Calculated properties

Within GGA-PBEsol, Mg2AsH (space group R-3m) (remark: doubtful: the cell is unstable against strain in DFT) is found to have an elastic stiffness constant C11 of 82.82 GPa, an elastic stiffness constant C12 of 62.55 GPa, an elastic stiffness constant C13 of 53.92 GPa, an elastic stiffness constant C33 of 65.64 GPa and an elastic stiffness constant C44 of 61.95 GPa. Ba2Rh2Zn (space group R-3m) was studied in HSE06 hybrid DFT, where its elastic stiffness constant C11 equals 96.32 GPa, its elastic stiffness constant C12 equals 37.13 GPa, its elastic stiffness constant C13 equals 1.86 GPa, its elastic stiffness constant C33 equals 32.65 GPa and its elastic stiffness constant C44 equals -2.22 GPa.